First-principles data

| Compound | Symmetry | Case | Method | Remark | (S²σ/τ)_max at T = 300 K [×10¹⁰ W/(m K² s)] | (S²σ/τ)_max at T = 600 K [×10¹⁰ W/(m K² s)] | (S²σ/τ)_max at T = 900 K [×10¹⁰ W/(m K² s)] |
|---|---|---|---|---|---|---|---|
| Ba1 N10 Si7 | Pc, monoclinic | electron transport | HSE06+SOC | - | 4.3 | 10 | 16 |
| Ge3 Se1 Te2 | Pmmn, orthorhombic | mobile holes (h⁺) | r2SCAN+SOC | The undoped crystal's own electrons and holes change the coefficient by 10 μV/K or more up to 10¹⁹ per cm³ at 600 K and up to 10²⁰ at 900 K, and the second set's often at heavier doping and lower temperature too. Those values hang on the gap, and on giving electrons and holes the same relaxation time. r2SCAN usually makes a gap too narrow. HSE06 gives these bands a gap of 0.45 eV | 23 | 67 | 110 |